DFT-PBE gives a neutral Al-on-Ga antisite in CuPt-ordered GaAlAs2 [R3m] (28-atom cell, from the pure elements) (remark: doubtful: it includes the strain energy of another functional's geometry) a defect formation energy of -0.28 eV.

SevenNet-l3i5 (machine-learned potential) gives a neutral interstitial hydrogen atom (H_i) in HfO8Zr3 [I-42m] (24-atom supercell, referenced to the pure elements) a defect formation energy of 1.78 eV.

DFT-PBE gives the neutral nitrogen vacancy (Vac_N) (next to 2 Nb and 4 V) in N2NbV [Pmm2] (32-atom supercell, referenced to the pure elements) a defect formation energy of 3.69 eV.

DFT-r2SCAN gives the neutral oxygen vacancy (V_O) (site 3 of 6) in gamma-O3W (O-rich case, periodic cell with 32 atoms) (remark: doubtful: it includes the strain energy of another functional's geometry) a defect formation energy of 4.85 eV.

DFT-r2SCAN gives the neutral zirconium vacancy (V_Zr) in CHfN2Zr2 [P-3m1] (24-atom supercell, referenced to the pure elements) (remark: doubtful: it includes the strain energy of another functional's geometry) a defect formation energy of 4.43 eV.

DFT-r2SCAN predicts that a neutral La vacancy in ThCr2Si2-type LaCo2P2 [I4/mmm] (25-atom cell, from the pure elements) (remark: doubtful: it includes the strain energy of another functional's geometry) has a defect formation energy of 3.69 eV.

r2SCAN+D3(BJ)-ATM gives the neutral indium vacancy (V_In) (next to 1 Ga and 3 S) in GaInSSe [P3m1] (32-atom supercell, referenced to the pure elements) (remark: doubtful) a defect formation energy of 3.77 eV.

DFT-PBEsol predicts that a neutral As vacancy (next to 4 Al) in GaAl2PAs2 [P3m1] (24-atom cell, from the pure elements) (remark: doubtful) has a defect formation energy of 3.70 eV.

PBE+D3(BJ) predicts that the neutral selenium vacancy (V_Se) (site 2 of 4) in MoSSe [P3m1] (36-atom supercell, referenced to the pure elements) has a defect formation energy of 2.83 eV.

PET-OMat-S (machine-learned potential) gives a neutral Li vacancy (9-fold site) in Li3Bi [P63/mmc] (24-atom cell, Li-rich) a defect formation energy of 1.27 eV.

PBE+D3(BJ) predicts that a neutral O interstitial in AgSbBr4 [P2/m] (24-atom cell, from the pure elements) has a defect formation energy of -0.33 eV.

PET-OMat-S (machine-learned potential) predicts that a neutral tellurium interstitial (Te_i) in rock-salt PbTe (Te-rich case, periodic cell with 32 atoms) has a defect formation energy of 1.88 eV.

DFT-PBEsol gives neutral carbon on the silicon site (C_Si) (3-fold site) in C5Ge5Si2 [Pm] (24-atom supercell, referenced to the pure elements) a defect formation energy of 3.49 eV.

MACE-MPA-0 (machine-learned potential) predicts that the neutral titanium vacancy (V_Ti) (14-fold site) in GaTi2 [P6_3/mmc] (Ti-rich case, periodic cell with 36 atoms) has a defect formation energy of 1.77 eV.

DFT-PBE predicts that a neutral interstitial lithium atom (Li_i) in Al3GaN4 [Cm] (32-atom supercell, referenced to the pure elements) has a defect formation energy of 3.25 eV.

PBEsol+D3(BJ) predicts that a neutral gallium interstitial (Ga_i) in Al4As2GaInP4 [C2] (48-atom supercell, referenced to the pure elements) (remark: doubtful: it includes the strain energy of another functional's geometry) has a defect formation energy of 2.62 eV.

DFT-PBEsol predicts that the neutral aluminum vacancy (V_Al) in AlCu2InO4 [R-3m] (32-atom supercell, referenced to the pure elements) has a defect formation energy of 8.90 eV.

DFT-PBEsol gives a neutral O vacancy (site 2 of 3) in Pb2TeO5 [C2/c] (32-atom cell, from the pure elements) (remark: doubtful) a defect formation energy of 2.00 eV.

DFT (LDA) predicts that the neutral carbon vacancy (V_C) (next to 1 Si and 3 Zr) in C2SiZr [P3m1] (32-atom supercell, referenced to the pure elements) (remark: doubtful: it includes the strain energy of another functional's geometry) has a defect formation energy of 1.16 eV.

PET-OMat-S (machine-learned potential) predicts that the neutral silicon vacancy (V_Si) (site 2 of 9) in GeSi3 [P3m1] (Si-rich case, periodic cell with 48 atoms) has a defect formation energy of 2.59 eV.

DFT-PBE predicts that neutral niobium on the titanium site (Nb_Ti) (site 1 of 2) in C5NbTa2Ti2 [Cm] (30-atom supercell, referenced to the pure elements) has a defect formation energy of 0.75 eV.

DFT-PBEsol gives the neutral aluminum vacancy (V_Al) in Al2CNZr4 [P-3m1] (32-atom supercell, referenced to the pure elements) a defect formation energy of 2.87 eV.

SevenNet-0 (machine-learned potential) predicts that a neutral Ga interstitial in In4GaAlN6 [P3m1] (36-atom cell, from the pure elements) has a defect formation energy of 2.70 eV.

PET-OMat-S (machine-learned potential) predicts that the neutral tungsten vacancy (V_W) (next to 6 Se) in MoS2Se2W [P3m1] (36-atom supercell, referenced to the pure elements) (remark: doubtful: it includes the strain energy of another functional's geometry) has a defect formation energy of 3.98 eV.